MgZrCo2 (Fm-3m) was studied in EAM (force field), where its bulk modulus B0 equals 136 GPa.
Within GGA-PBEsol, HfZr7O4 (Cm) is found to have a bulk modulus B0 of 171 GPa.
Within EAM (force field), TaW4Mo (P2_1/m) is found to have a bulk modulus B0 of 276 GPa.
Within PET-OMAD-S (machine-learned potential), Pt2AuPd5 (I4/mmm) is found to have a bulk modulus B0 of 206 GPa.